amorphous InGaZnO4 generated with a cooling rate of 3 K/ps, O atom (bonded to 3 In and 1 Ga; 3.22 Å from the defect) at interstitial H (charge +1; as a hydroxyl; nearest metals Zn at 2.4 Å, Zn at 2.5 Å, In at 2.6 Å, In at 2.8 Å and Ga at 3.3 Å) / HSE06 on r2SCAN geometries (remark: such values missed their lab check; a learned potential made the glass) / ¹⁷O C_Q 2.33 MHz
hydroxylated α-cristobalite SiO2(101) (single silanols, 4.9 OH/nm²), band of the O-H stretch of hydrogen-bonded OH bonded to Si (one mode per cell) at the reacting site after the step Hf-O-H* + SiH3(NiPr2) → Hf-O-SiH3* + HNiPr2 (earlier: HfCl4 binds at O-H and loses Cl as HCl, then H2O replaces the grafted group's Cl with OH, releasing HCl (three times)), simulation cell of 1.6 nm² / r2SCAN+rVV10 (remark: such values missed their lab check in r2SCAN+rVV10; the product may have lower forms; rough for a hydrogen-bonded group) / anharmonicity-corrected wavenumber (Morse model) 3144 cm-1
atomic O adsorbed on hydroxylated monoclinic HfO2(001), with 7.6 bridging OH per nm², coverage 0.95 per nm² / RPBE-D3//r2SCAN+rVV10 (remark: not checked against measurements) / adsorption energy, negative when adsorption is favourable -2.16 eV / Ead referenced to 0.5 O2 0.74 eV
transfer of N(CH3)2 from adsorbed Al(N(CH3)2)(Me-amd) onto the Al/Rh-terminated RhAl(110) surface to leave adsorbed Al(Me-amd), Me-amd: N,N'-dimethylacetamidinate / rev-vdW-DF2 / d(Al–N) at the transition state for the bond being cleaved 2.66 Å / absolute value of the transition-state imaginary frequency, frozen slab 151 cm-1 / transition-state net Bader charge of the adsorbate 0.44 e / E_ZPE(TS) − E_ZPE(IS) -0.05 eV
C diffusion in bulk hcp Ru / r²SCAN (remark: this method missed its lab check) / energy of substitutional C relative to the lowest-energy C configuration there 1.90 eV / ΔE(C_i) relative to the most stable C state there 0.00 eV
O vacancy near the interface of amorphous Al2O3 on the (001) surface of bixbyite In2O3, 2.5 Å into the bixbyite In2O3 from interface 2, total charge +1, reaction: H in the O vacancy → the vacancy + H on a nearby anion / r2SCAN + transition-state theory with a kT/h prefactor (remark: one path at one site in one model; the products have a lower arrangement; not checked against measurements) / log10 of the backward rate constant in s⁻¹, including ZPE correction, at 125 °C 6.9 / log10 of the backward rate constant in s⁻¹, including ZPE correction, at 400 °C 9.6
pair of neutral S and Ni atoms in vacuum, lowest-energy state found, zero impact parameter, as a function of c.m. collision energy / scalar-relativistic ωB97M-V (remark: not checked against measurements) / distance of closest approach at 1 eV 1.511 Å / distance of closest approach at 3 eV 1.448 Å / distance of closest approach at 10 eV 1.309 Å / distance of closest approach at 30 eV 1.118 Å / distance of closest approach at 100 eV 0.878 Å / distance of closest approach at 300 eV 0.684 Å
N on O's site in amorphous In-Ga-Zn oxide (In:Ga:Zn = 3:1:1), at an O site originally bonded to In at 2.10 Å, In at 2.18 Å, In at 2.23 Å, In at 2.40 Å, Fermi level at the conduction band minimum, against ½N2 and ½O2 / DD-PBE0 (remark: a learned potential made the glass; not checked against measurements, and a related check on crystals missed; one site in one model) / charged-state formation energy (q = +1) 6.40 eV / charged-state formation energy (q = -1) 3.50 eV